Computed values

Ga5In3P2As6 (R3m), -0.8% biaxial strain in the (0001) plane / r²SCAN / average volume per atom 23.9 Å^3/atom
W3Rh (Immm) / PET-OMat-S (machine-learned potential) / bulk modulus B 271 GPa